crystal & symmetry & system & theory & remark & result \\
\hline
Ru-Al compound RuAl$_2$ & I4/mmm, tetragonal & (101) surface, t$_{film}$ = 5.9 Å & PBEsol+DMFT & - & largest lasting magnetic moment of any d shell in the paramagnetic regime 0.035 μ_B; largest equal-time local magnetic moment of any d shell 1.399 μ_B; quasiparticle mass enhancement factor m*/m$_b$ 1.088 \\
CrCo5 & Amm2 & (010) surface, 3.7 Å film & PBEsol+DMFT & - & largest lasting magnetic moment of any d shell in the paramagnetic regime 1.329 μ_B; largest equal-time local magnetic moment of any d shell 2.413 μ_B; quasiparticle mass enhancement factor m*/m$_b$ 3.198 \\
Mg-Cr-In compound MgCrIn$_5$ & P4/mmm, tetragonal & - & PBEsol+DMFT & - & largest lasting magnetic moment of any d shell in the paramagnetic regime 3.688 μ_B; largest equal-time local magnetic moment of any d shell 3.878 μ_B \\
Mn5FeCo6 & Cmmm & - & PBEsol+DMFT & - & largest lasting magnetic moment of any d shell in the paramagnetic regime 3.256 μ_B; largest equal-time local magnetic moment of any d shell 3.481 μ_B \\
Mn-Rh-Ga compound MnRh$_2$Ga$_4$ & P4/mmm, tetragonal & neutral gallium-site vacancy, 28-atom supercell & PBEsol+DMFT & - & largest lasting magnetic moment of any d shell in the paramagnetic regime 3.058 μ_B; largest equal-time local magnetic moment of any d shell 3.319 μ_B \\
titanium ruthenium oxide TiRuO$_3$ & P2$_1$/m, monoclinic & tin substitutional on titanium, sublattice concentration 1/8 & PBEsol+DMFT & - & largest lasting magnetic moment of any d shell in the paramagnetic regime 0.031 μ_B; largest equal-time local magnetic moment of any d shell 1.170 μ_B \\
Fe-Co-Pt compound FeCoPt & Cmcm, orthorhombic & - & PBEsol+DMFT & - & largest lasting magnetic moment of any d shell in the paramagnetic regime 2.596 μ_B; largest equal-time local magnetic moment of any d shell 2.811 μ_B \\
Ir-Ni compound IrNi$_4$ & I4/m, tetragonal & (101) surface, t$_{film}$ = 9.0 Å & PBEsol+DMFT & - & largest lasting magnetic moment of any d shell in the paramagnetic regime 0.425 μ_B; largest equal-time local magnetic moment of any d shell 1.065 μ_B; quasiparticle mass enhancement factor m*/m$_b$ 1.816 \\
T′-La$_2$CuO$_4$ & I4/mmm, tetragonal & cadmium substitutional on lanthanum, sublattice concentration 1/10 & PBEsol+DMFT & - & largest lasting magnetic moment of any d shell in the paramagnetic regime 0.020 μ_B; largest equal-time local magnetic moment of any d shell 0.460 μ_B \\
lanthanum iron aluminum oxide La$_2$FeAlO$_6$ & C2/m, monoclinic & silicon substitutional on aluminum, sublattice concentration 1/4 & PBEsol+DMFT & not the ground state & largest lasting magnetic moment of any d shell in the paramagnetic regime 4.726 μ_B; largest equal-time local magnetic moment of any d shell 4.752 μ_B \\
Mn-Al compound Mn$_5$Al & Cmmm, orthorhombic & (100) surface, t$_{film}$ = 5.8 Å & PBEsol+DMFT & - & largest lasting magnetic moment of any d shell in the paramagnetic regime 3.418 μ_B; largest equal-time local magnetic moment of any d shell 3.606 μ_B \\
MgY2Rh & P4/mmm & neutral He interstitial, 32-atom cell & PBEsol+DMFT & - & largest lasting magnetic moment of any d shell in the paramagnetic regime 0.084 μ_B; largest equal-time local magnetic moment of any d shell 1.194 μ_B \\
lithium iron titanium oxide LiFeTi$_2$O$_6$ & R3, rhombohedral & cadmium substitutional on lithium, sublattice concentration 1/4 & PBEsol+DMFT & not the ground state & largest lasting magnetic moment of any d shell in the paramagnetic regime 4.703 μ_B; largest equal-time local magnetic moment of any d shell 4.734 μ_B \\
L12 Fe$_3$Ga & - & - & PBEsol+DMFT & - & largest lasting magnetic moment of any d shell in the paramagnetic regime 1.766 μ_B; largest equal-time local magnetic moment of any d shell 2.320 μ_B \\
Sr2MnGe2O7 & P-421m & - & PBEsol+DMFT & - & largest lasting magnetic moment of any d shell in the paramagnetic regime 4.827 μ_B; largest equal-time local magnetic moment of any d shell 4.844 μ_B \\
zirconium manganese sulfide Zr$_6$MnS$_2$ & P31m, trigonal & neutral manganese-on-sulfur antisite, 27-atom supercell & PBEsol+DMFT & - & largest lasting magnetic moment of any d shell in the paramagnetic regime 2.655 μ_B; largest equal-time local magnetic moment of any d shell 3.058 μ_B \\
Mo2 S1 Te7 W2 & P3m1, trigonal & neutral tellurium-site vacancy (site 3 of 7), 36-atom supercell & PBEsol+DMFT & - & largest lasting magnetic moment of any d shell in the paramagnetic regime 0.158 μ_B; largest equal-time local magnetic moment of any d shell 1.831 μ_B \\
Fe-Ir-Rh-Pt compound Fe$_2$Ir$_2$Rh$_2$Pt$_3$ & Cm, monoclinic & - & PBEsol+DMFT & not the ground state & largest lasting magnetic moment of any d shell in the paramagnetic regime 2.344 μ_B; largest equal-time local magnetic moment of any d shell 2.684 μ_B \\
Zr-Ti-Pd compound ZrTiPd & I4mm, tetragonal & (110) surface, t$_{film}$ = 11.2 Å & PBEsol+DMFT & - & largest lasting magnetic moment of any d shell in the paramagnetic regime 0.430 μ_B; largest equal-time local magnetic moment of any d shell 1.715 μ_B; quasiparticle mass enhancement factor m*/m$_b$ 1.175 \\
silver aluminum oxide AgAlO$_2$ & P6$_3$/mmc, hexagonal & vanadium substitutional on aluminum, sublattice concentration 1/8 & PBEsol+DMFT & - & largest lasting magnetic moment of any d shell in the paramagnetic regime 1.945 μ_B; largest equal-time local magnetic moment of any d shell 2.154 μ_B \\
yttrium zirconium copper silicide YZrCu$_4$Si$_4$ & P4/mmm, tetragonal & iron substitutional on copper, with 12.5% iron & PBEsol+DMFT & - & largest lasting magnetic moment of any d shell in the paramagnetic regime 1.085 μ_B; largest equal-time local magnetic moment of any d shell 1.843 μ_B \\
Co4N & Pm-3m & Cd substituting for Co (14-fold site), 12.5% Cd & PBEsol+DMFT & - & largest lasting magnetic moment of any d shell in the paramagnetic regime 1.556 μ_B; largest equal-time local magnetic moment of any d shell 1.825 μ_B \\
LaPdMnGe2 & I-4m2 & neutral Pd vacancy, 25-atom cell & PBEsol+DMFT & - & largest lasting magnetic moment of any d shell in the paramagnetic regime 3.525 μ_B; largest equal-time local magnetic moment of any d shell 3.675 μ_B \\
lithium scandium manganese sulfide Li$_2$ScMnS$_4$ & P2/m, monoclinic & neutral lithium-on-manganese antisite, 32-atom supercell & PBEsol+DMFT & - & largest lasting magnetic moment of any d shell in the paramagnetic regime 3.872 μ_B; largest equal-time local magnetic moment of any d shell 3.992 μ_B \\